Simulation summary

r2SCAN+rVV10 gives a (001)-oriented surface of Pd$_2$Ga [Pnma] (d$_{slab}$ = 3.9 Å) a workfunction of 4.7 eV. PBE+D3(BJ) predicts that a (100)-oriented surface of MgPb [Pmma] (d$_{slab}$ = 16.0 Å) (remark: doubtful: the cells may differ in a second way, such as a distortion that only some of them made, so their differences needn't come from the stated change) has a workfunction of 3.9 eV. GGA-PBE gives a (100)-oriented surface of Hf$_3$Ge$_2$ [P4/mbm] (d$_{slab}$ = 7.2 Å) a workfunction of 3.9 eV. LDA gives a (110)-oriented surface of Co$_2$Al$_5$ [C2/m] (d$_{slab}$ = 10.4 Å) a workfunction of 4.6 eV.